Computed values

O vacancy in the vicinity of the a-InGaZnO4/a-SiO2 interface (model no. 2), site in the amorphous InGaZnO4 film, 3.4 Å off interface 2, bonds to 1 gallium, 1 indium and 1 zinc | DFT (r2SCAN) (remark: one site in one model; a metastable level in HSE06; the glass itself may hold the carrier; includes a wider rearrangement of the stack; a lower structure may be missing; the same calculation in HSE06 missed its lab check) | (+2/+1) charge transition level above the VBM of amorphous InGaZnO4 1.49 eV